Simulation summary

short-circuited Ru(0001)/Pca2_1-Hf$_{0.5}$Zr$_{0.5}$O$_{2}$(111)/Ru(0001) heterostructure, 6 cation planes thick, ordered alloy, hcp Ru strained to fit the film, abrupt single-domain model, polarization relative to cubic fluorite, Mo replacing the metal in the top electrode's first plane, P pointing away from the top interface by r2SCAN+rVV10 (remark: not checked against measurements) => top-interface electron barrier change from the unmodified interface -0.65 eV